Simulation summary

phonons at Γ and the response to a field (r2SCAN+rVV10) gives CsGa5Te8 in I-4m2 (temperature: 600, bands: hse06, carriers: holes, doping: 19) a static dielectric constant used in AMSET of 12.1 and an effective polar optical phonon energy of 16 meV.

r2SCAN+rVV10 predicts that the CrO3(011) surface in Pnma (NM calculation) has a surface energy of 0.30 J m⁻².

r2SCAN+rVV10 predicts that MgAl38SiSb40 in P-42m has a G of 27 GPa and a tensile modulus of 70 GPa.

DFT (r2SCAN) predicts that the (211) surface of Ge3N4 in I-43d (remark: may be polar) has a surface energy of 2.33 J m⁻².

DFT (r2SCAN) predicts that KBaHfTaO6 in P4/nmm has a cell volume per atom of 13.7 Å3/atom.

r2SCAN+rVV10 predicts that (NO2)W2F13 in P-1 has a ΔEf of -2.35 eV/atom.

hybrid DFT (HSE06) predicts that MgH2 in Cmce has a calculated minimum direct energy gap of 5.04 eV.

Boltzmann equation in r2SCAN predicts that RaSrGe in Pnma (temperature: 300) has an average κL (r2SCAN, 300 K) of 0.87 W/m·K, a smallest eigenvalue of the κL tensor at 300 K (r2SCAN-BTE) of 0.73 W/m·K, a ratio of maximum to minimum directional lattice thermal conductivity at 300 K from the Boltzmann transport equation with the r2SCAN functional of 1.32, a r2SCAN BTE mode-averaged phonon linewidth normalized by frequency at 300 K of 2.50 % and a Wigner coherence term as a fraction of the total lattice thermal conductivity at 300 K (r2SCAN, Boltzmann transport) of 11.36 %.